Computed values

Calculations on BaAgTlC3S2 in P-3m1 with r2SCAN+rVV10 yield an average volume per atom of 21.1 Å3/atom.
With r²SCAN, we obtain for AlGa₃Ca₂ in P3m1, #156 an average volume per atom of 21.3 Å3/atom.